Computed values

When Ag2 Au5 [No. 166] (biaxial ε_∥ = +1.5%, (0001) plane) is calculated with PET-OMAD-S (machine-learned potential), the volume is 17 Å3/atom.